We ran r2SCAN on K3Ag3As2 [R-3m] and found that its magnetic moment per atom is 0.00 μB per atom. We ran r2SCAN on MgSn2F6 [P-1] and found that its density is 3.45 g/cm3 and its atomization energy per atom is 4.31 eV/atom.